First-principles data

gaseous MgCp(OtBu), name: (tert-butoxo)(cyclopentadienyl)magnesium | binary-encounter-Bethe (BEB) theory on G0W0 levels//ωB97X-D3(BJ) (remark: not checked against measurements) | total electron-impact ionization cross section at 70 eV 28.3 Å² | total electron-impact ionization cross section at 100 eV 27.4 Å² | total electron-impact ionization cross section at 200 eV 21.6 Å² | total electron-impact ionization cross section at 500 eV 12.6 Å² | total electron-impact ionization cross section at 1000 eV 7.59 Å²
gaseous P(NEtMe)2(OH), name: bis(ethylmethylamino)(hydroxy)phosphine | binary-encounter-Bethe (BEB) theory on G0W0 levels//ωB97X-D3(BJ) (remark: not checked against measurements) | total electron-impact ionization cross section at 70 eV 28.5 Å² | total electron-impact ionization cross section at 100 eV 27.7 Å² | total electron-impact ionization cross section at 200 eV 22.0 Å² | total electron-impact ionization cross section at 500 eV 12.9 Å² | total electron-impact ionization cross section at 1000 eV 7.79 Å²
gaseous BMe2Ph, name: dimethyl(phenyl)borane | binary-encounter-Bethe (BEB) theory on Hartree-Fock orbitals with an ωB97M-V threshold (remark: not checked against measurements) | total electron-impact ionization cross section at 70 eV 20.1 Å² | total electron-impact ionization cross section at 100 eV 19.5 Å² | total electron-impact ionization cross section at 200 eV 15.4 Å² | total electron-impact ionization cross section at 500 eV 8.97 Å² | total electron-impact ionization cross section at 1000 eV 5.43 Å²
gaseous TeCl(SMe), name: chloro(methanethiolato)tellurium | binary-encounter-Bethe (BEB) theory on G0W0 levels//ωB97X-D3(BJ) (remark: not checked against measurements) | total electron-impact ionization cross section at 70 eV 16.0 Å² | total electron-impact ionization cross section at 100 eV 14.9 Å² | total electron-impact ionization cross section at 200 eV 11.1 Å² | total electron-impact ionization cross section at 500 eV 6.19 Å² | total electron-impact ionization cross section at 1000 eV 3.67 Å²
gaseous As(OEt)3, name: triethoxyarsine | binary-encounter-Bethe (BEB) theory on G0W0 levels//ωB97X-D3(BJ) (remark: not checked against measurements) | total electron-impact ionization cross section at 70 eV 26.4 Å² | total electron-impact ionization cross section at 100 eV 26.0 Å² | total electron-impact ionization cross section at 200 eV 21.0 Å² | total electron-impact ionization cross section at 500 eV 12.4 Å² | total electron-impact ionization cross section at 1000 eV 7.57 Å²
gaseous RuF2(NH2), name: amidodifluororuthenium | binary-encounter-Bethe (BEB) theory on G0W0 levels//ωB97X-D3(BJ) (remark: not checked against measurements; a ground state's spin is unsure) | total electron-impact ionization cross section at 70 eV 10.6 Å² | total electron-impact ionization cross section at 100 eV 10.9 Å² | total electron-impact ionization cross section at 200 eV 9.42 Å² | total electron-impact ionization cross section at 500 eV 5.95 Å² | total electron-impact ionization cross section at 1000 eV 3.72 Å²
gaseous GaMe2Ph, name: dimethyl(phenyl)gallium | binary-encounter-Bethe (BEB) theory on G0W0 levels//ωB97X-D3(BJ) (remark: not checked against measurements) | total electron-impact ionization cross section at 70 eV 24.1 Å² | total electron-impact ionization cross section at 100 eV 23.3 Å² | total electron-impact ionization cross section at 200 eV 18.5 Å² | total electron-impact ionization cross section at 500 eV 11.0 Å² | total electron-impact ionization cross section at 1000 eV 6.74 Å²
gaseous GaH2(NHtBu), name: (tert-butylamido)dihydridogallium | binary-encounter-Bethe (BEB) theory on G0W0 levels//ωB97X-D3(BJ) (remark: not checked against measurements) | total electron-impact ionization cross section at 70 eV 18.1 Å² | total electron-impact ionization cross section at 100 eV 17.6 Å² | total electron-impact ionization cross section at 200 eV 14.1 Å² | total electron-impact ionization cross section at 500 eV 8.50 Å² | total electron-impact ionization cross section at 1000 eV 5.25 Å²
gaseous Ga(CF3), name: (trifluoromethyl)gallium | binary-encounter-Bethe (BEB) theory on G0W0 levels//ωB97X-D3(BJ) (remark: not checked against measurements) | total electron-impact ionization cross section at 70 eV 8.10 Å² | total electron-impact ionization cross section at 100 eV 8.48 Å² | total electron-impact ionization cross section at 200 eV 7.66 Å² | total electron-impact ionization cross section at 500 eV 5.13 Å² | total electron-impact ionization cross section at 1000 eV 3.32 Å²
gaseous Sn(OtBu)3, name: tris(tert-butoxo)tin | binary-encounter-Bethe (BEB) theory on G0W0 levels//ωB97X-D3(BJ) (remark: not checked against measurements) | total electron-impact ionization cross section at 70 eV 44.8 Å² | total electron-impact ionization cross section at 100 eV 43.7 Å² | total electron-impact ionization cross section at 200 eV 34.7 Å² | total electron-impact ionization cross section at 500 eV 20.4 Å² | total electron-impact ionization cross section at 1000 eV 12.3 Å²
gaseous cyclohexanone | binary-encounter-Bethe (BEB) theory on G0W0 levels//ωB97X-D3(BJ) (remark: not checked against measurements) | total electron-impact ionization cross section at 70 eV 16.8 Å² | total electron-impact ionization cross section at 100 eV 16.5 Å² | total electron-impact ionization cross section at 200 eV 13.3 Å² | total electron-impact ionization cross section at 500 eV 7.88 Å² | total electron-impact ionization cross section at 1000 eV 4.80 Å²
gaseous NiO, name: nickel monoxide | binary-encounter-Bethe (BEB) theory on Hartree-Fock orbitals with an ωB97M-V threshold (remark: not checked against measurements; its ionization threshold is unsure) | total electron-impact ionization cross section at 70 eV 5.37 Å² | total electron-impact ionization cross section at 100 eV 5.41 Å² | total electron-impact ionization cross section at 200 eV 4.71 Å² | total electron-impact ionization cross section at 500 eV 3.10 Å² | total electron-impact ionization cross section at 1000 eV 2.00 Å²